Simulation summary

Formula  Symmetry  Case  Theory  Remark  Result
the reaction PF2O* → PF2* + O* on Ir(111)  -  -  r2SCAN+rVV10//rev-vdW-DF2  the same calculation in rev-vdW-DF2 missed its lab check  activation barrier relative to the adsorbed reactant 1.92 eV
atomic Cl on the bare rutile GeO2(110) surface  -  coverage of 0.93 × 10¹⁴ cm⁻²  r2SCAN+rVV10  -  total Bader charge summed over the adsorbate atoms, net of nuclear charge -0.26 e; adsorbate-induced shift of the vacuum level -0.10 eV; magnitude of the net Hirshfeld spin moment on the adsorbate 0.46 μB
Pb2ZrTiO6  R3m, No. 160  F_i  DFT (r2SCAN)  the guest may have taken a host atom's site  net atomic charge of F from Bader analysis, defect charge state +1 -0.82 e
periclase (MgO)  -  Ag_Mg, defect charge -1, concentration 1e20 cm⁻³, carrier-phonon scattering not included  r2SCAN + T-matrix and Boltzmann transport  this method missed its lab check on dopants that give free carriers  lattice thermal conductivity at 300 K with defect scattering from the mass difference only 44.0 W m⁻¹ K⁻¹
2H-AlN  -  N_Al, charge +1, spin 1/2, about Cs symmetry, nucleus: Al with 4 N at 1.85 to 1.98 Å, 2.8 Å from the atom with the most spin, mean of 2 alike  hybrid DFT (HSE06)  the isotropic part lacks core polarization  ²⁷Al Fermi contact coupling A_iso 33.1 MHz; axial part b of the aluminum-27 hyperfine interaction (A∥ = A_iso + 2b) 3.36 MHz
Si(111), with one H on each top Si atom  -  etch step (*Si)SiH2F → *SiH + SiHF(g) (SiHF leaving), 1.15 nm² cell  r2SCAN+rVV10  this method missed its lab check on barriers; the products lie above the transition state; the saddle covers only part of the step; the saddle may be that of another motion  activation energy 2.05 eV; overall activation barrier including product desorption (maximum energy increase from any state to a subsequent one) 2.55 eV
ZrO2  Pca21, No. 29  Co_i  r2SCAN with HSE06 band edges  a lower state may be missing; a further charge may be stable; the carriers may be the host's own; a charge may not be stable  maximum stable charge state, q_max 4 e
V2AlC  P63/mmc, No. 194  H bound to the Al vacancy  DFT (r2SCAN)  not checked against measurements  log₁₀ cv for 50% H trapping at 100 °C (cv in vacancies per host atom) -14.9; log₁₀ cv for 50% H trapping at 400 °C (cv in vacancies per host atom) -8.4; log₁₀ cv for 50% H trapping at 800 °C (cv in vacancies per host atom) -5.4
the gas-phase reaction Rh(iPr-amd)3 + H2 → RhH(iPr-amd)2 + HiPr-amd  -  iPr-amd: N,N'-diisopropylacetamidinato  transition-state theory on r2SCAN-D4//PBE0-D3(BJ)  not checked against measurements; oxidative addition wasn't searched  log10(k′/s⁻¹), with k′ the pseudo-first-order rate constant at 100 Pa co-reactant and 200 °C -9.6; log10(k′/s⁻¹), with k′ the pseudo-first-order rate constant at 100 Pa co-reactant and 300 °C -7.1; log10(k′/s⁻¹), with k′ the pseudo-first-order rate constant at 100 Pa co-reactant and 400 °C -5.4
Pt2Si  I4/mmm, No. 139  paired Pt and Si vacancies  DFT (r2SCAN)  not checked against measurements  migration volume in the basal plane -2.7 Å³; in-plane attempt frequency ν* (Vineyard), basal plane 31 THz; unstable-mode frequency (magnitude) at the saddle point for a jump in the ab plane 2.6 THz
fluorinated β-Ga2O3(010), with 2.9 terminal F and 8.7 bridging F per nm²  -  etch step *GaF2 + HF(g) → *GaF2-F + H (on 1 F) (HF splitting its H-F bond), at a site with one Ga that starts bonded to F at 1.75, F at 1.99, O at 1.87, O at 1.87 and O at 2.05 Å, 1.37 nm² cell  r2SCAN+rVV10  the surface is metastable, as it has a lower form  position of the slab's highest filled level prior to reaction, with the vacuum level set to zero -8.95 eV; slab LUMO energy vs. vacuum before the reaction step -5.68 eV
multilayer MoS2 (N = 5) with layer sequence AbA BcB AbA BaB AcA  -  stacking listed bottom to top, anions in uppercase  HSE06-D3(BJ) on r2SCAN+rVV10 geometries  not checked against measurements  potential step ΔV (upper minus lower vacuum) -49.9 mV; out-of-plane dipole moment per unit area P_2D (positive upward) -0.442 pC/m
amorphous InGaZnO4 of low density (5.53 g/cm³)  -  Zn atom (bonded to 4 O; 3.29 Å from the defect) at an O vacancy holding one H (charge +1; as H on metal; the missing O was bonded to 1 In and 2 Ga; nearest metals Ga at 1.8 Å, Ga at 1.8 Å, In at 2.2 Å, Zn at 3.4 Å and In at 3.4 Å)  DFT (r2SCAN)  such values missed their lab check; a learned potential made the glass  zinc-67 quadrupolar coupling C_Q 16.5 MHz; η (EFG) 0.19
hybrid organosilica glass (SiCOH) with CH2 substituted for one in four bridging oxygens (simulation cell Si32C16O48H32)  -  reaction Si-O + HBr → Si-Br + H-O of one molecule with one Si-O bond, activated complex for one scissile bond of 1.64 Å, chosen for a low-energy TS, Si under attack linked to 3 O and 1 C, leaving-group O linked to 2 Si at 135° to that bond  r2SCAN+rVV10  the glass is a bond-switching model  d(Si–O) between the attacked and leaving atoms 2.30 Å; interatomic distance from the attacked Si center to the Br of the reacting molecule 2.48 Å; distance d(Br–H) between the molecule's Br and the H being transferred 2.19 Å; interatomic distance between the departing O and the migrating H 0.98 Å
yttrium-doped wurtzite GaN (50% of cation sites)  -  zero pressure, single Ga24Y24N48 SQS realization, lowest switching path found with all atoms free to move independently, 48 f.u.  r2SCAN+rVV10  -  transition-state cell volume normalized per cation site 28.81 Å³; c/a ratio in the transition-state geometry 1.441; calculated bandgap (at the transition state) 1.99 eV
amorphous In-Ga-Zn oxide (In:Ga:Zn = 2:1:1)  -  O atom (bonded to 2 In, 1 Ga and 1 Zn; 3.51 Å from the defect) at an O vacancy (charge 0; the missing O was bonded to 3 In and 1 Zn; nearest metals Zn at 1.7 Å, In at 1.8 Å, In at 2.2 Å, In at 2.6 Å and Zn at 3.5 Å)  HSE06 on r2SCAN geometries  such values missed their lab check; a learned potential made the glass  ¹⁷O quadrupolar coupling constant C_Q 2.54 MHz
h-BN  P63/mmc, No. 194  Mo_i, atoms exchanged with reservoirs of the pure elements  hybrid DFT (HSE06)  a lower state may be missing; a hybrid suits this metal reservoir poorly; not checked against measurements  defect formation enthalpy with the Fermi energy at midgap 4.85 eV; q minimizing the formation energy E_f(q) at EF = Eg/2 above the VBM 0.00 e; formation energy (charge +2, Fermi level at VBM) 1.05 eV; formation energy (charge +1, Fermi level at VBM) 2.11 eV; formation energy (charge 0, Fermi level at VBM) 4.85 eV; formation energy (charge -2, Fermi level at VBM) 15.84 eV
an isolated pair of neutral I and Lu atoms  -  lowest electronic state found  scalar-relativistic r2SCAN  -  highest occupied orbital eigenvalue εH at 0.9 Å -3.79 eV; highest occupied orbital eigenvalue εH at 1 Å -4.03 eV; highest occupied orbital eigenvalue εH at 1.1 Å -3.48 eV; highest occupied orbital eigenvalue εH at 1.2 Å -4.29 eV; highest occupied orbital eigenvalue εH at 1.3 Å -3.94 eV; highest occupied orbital eigenvalue εH at 1.4 Å -3.37 eV
HfZrO4  Pc, No. 7  F_O–H_i pair, polar orthorhombic phase, Hf and Zr in alternate (001) planes, charge +1, spin 1/2, on the O site with 1 Hf and 2 Zr at a mean 2.11 Å, about C1 symmetry, nucleus: Zr with 7 O at 2.07 to 2.21 Å, 3.34 Å from the atom with the most spin  PBEsol on HSE06 geometries  hardly checked against measurements for such a metal; this charge is never the stable one; the orbital term is left out, and may be large; the isotropic part lacks core polarization  ⁹¹Zr anisotropic hyperfine coupling constant b (A∥ = a + 2b) -3.91 MHz
S substituting for Si at the (211) twin boundary in C11b WSi2  -  one solute atom per 0.85 nm²  DFT-PBEsol  not checked against measurements  Rice-Wang change in work of separation per solute atom, solute left in its as-cleaved position (negative if embrittling) -1.60 eV
the aqueous equilibrium [Cd(H2O)7]²⁺ + NH2OH ⇌ [Cd(NH2OH)(H2O)5]²⁺ + 2 H2O  -  ligand, in any protonation state: hydroxylamine  ωB97M-V/SMD//B3LYP-D4 with 12 explicit outer waters  this method missed its lab check; the method's mean absolute error on like measurements is 1.8 log units  log10 of the association constant at 25 °C 2.3; ΔG° of reaction at 25 °C -13.2 kJ/mol
amorphous phase of Na2Si2O5  -  reaction Si-O + H2O → Si-OH + H-O of one molecule with one Si-O bond, lowest located in a site search for this bond type  r2SCAN on r2SCAN+rVV10 geometries  the same calculation in r2SCAN+rVV10 missed its lab check on reaction energies; a learned potential made the glass; the search is unsure in glasses with a metal  ΔEr with respect to the isolated gas molecule and the empty glass host (exothermic if < 0) -1.24 eV
restructured bare (0001)-oriented beta-Si3N4 surface after exchanging 2.0 × 10¹⁴ N atoms/cm² for 3 Cl apiece  -  reaction N(surface) + 3/2 Cl2(g) → 3 Cl(surface) + 1/2 N2(g), surface unit cell of 1.50 nm²  HSE06//r2SCAN+rVV10  not checked against measurements; a rebuilt layer, which a real surface needn't reach; its edge-sharing tetrahedra may be unusually reactive  integral reaction energy at this coverage, averaged from zero coverage -9.02 eV
wurtzite Al0.75Sc0.25N with Mg on 2.08% of the cation sites and Zr on 2.08% of the cation sites  -  stress-free, one quasi-random Al34Sc12ZrMgN48 cell, single domain  DFT (LDA)  not checked against measurements  C11 318 GPa; C12 154 GPa; C13 136 GPa; C33 222 GPa; C44 100 GPa
S in place of one Ru atom 0.7 Å below the Ru(10-10) surface  -  S relaxes off the site  rev-vdW-DF2  -  signed vertical distance of S above the clean slab's top atoms 0.70 Å; off-site relaxation distance of sulfur 1.38 Å; d_min(S–Ru) 2.53 Å; Bader charge on S -0.56 e; largest atomic displacement in the host lattice 0.13 Å
amorphous 5:1:3 indium-gallium-zinc oxide  -  Zn atom (bonded to 4 O at 1.91 to 2.10 Å), defect-free, melt-quenched sample 2  r2SCAN with semicore states  such values missed their lab check; a learned potential made the glass; the sign means little, as η is near 1  zinc-67 quadrupolar coupling C_Q -20.5 MHz
GaP  P63mc, No. 186  IDB* configuration of the (11-20) inversion domain boundary, spacing between periodic images d = 29 Å  HSE06 on r2SCAN geometries  not checked against measurements; a shift away from the gap comes only from the repetition  calculated bandgap narrowing -0.004 eV; valence-band offset relative to the perfect crystal (positive when the edge is higher) -0.014 eV; E_CBM − E_CBM(perfect crystal) -0.010 eV
surface reaction O2(ads) → 2 O(ads) on O-precovered tetragonal MoSi2(112) (Si termination, 7.3 O/nm²)  -  1.24 nm² surface supercell  optB88-vdW//rev-vdW-DF2  the same calculation in rev-vdW-DF2 missed its lab check on clean surfaces' barriers; the layer has a lower arrangement that the search missed; the surface itself rearranges; counts from the reactant's rearranged layer; the top may be too high, as its layer is in a higher form than the reactant's; may include a further rebuilding of the surface; any barrier to entering the layer is left out  Ea,app (from the gas-phase reactant) -3.30 eV
near-interface N dangling-bond defect (N bonded to two Si) with additional H in Si2N2O/Si(001)  -  distance from interface 1 into the amorphous Si2N2O: 0.4 Å  hybrid DFT (HSE06)  one site in one model; its depth differs with its charge  total spin moment in charge state +2 0.00 μB
gas-phase dissociative ionization e⁻ + SiH(vinyl) → Si(vinyl)⁺ + H + 2 e⁻  -  -  ωB97M-V//ωB97X-D3(BJ)  not checked against measurements  minimum energy thermochemically required for the reaction at 0 K 9.82 eV
cluster of 5 Co atoms on Rh(111)  -  most stable structure located, not reacted with the substrate  RPBE  the same calculation in r2SCAN+rVV10 missed its lab check; the program warned about an electronic state  detachment energy of one atom to an isolated adatom 0.85 eV
adsorbate-free W(110) surface  -  ordered monolayer of the carboxylic acid C13H10O2 (R-COOH → RCOO* + ½ H2, R = biphenyl-4-yl), coverage 4.04 molecules nm⁻², 2 per surface cell  rev-vdW-DF2  this kind of calculation missed its lab check; such tilts were far too large  average tail tilt angle from the surface normal 13 deg